DFT results

compound & symmetry & case & theory & solution energy of Mg relative to its pure element [eV] & solution energy of Mg at the solubility limit [eV] & relaxation volume of the Mg solute [Å³] \\
\hline
tetragonal Fe$_3$Ir$_4$ & I4/mmm, no. 139 & dilute Mg impurity & r²SCAN & -0.73 & 0.32 & 2.4 \\
Ta4C2N & R-3m & dilute Mg solute & r²SCAN & -0.94 & -0.02 & -1.6 \\
WC-type RuB & - & dilute Mg impurity & r²SCAN & 2.08 & 2.60 & 3.4 \\
AlB2-type NbB$_2$ & - & dilute Mg impurity & r²SCAN & -0.59 & -0.33 & -0.5 \\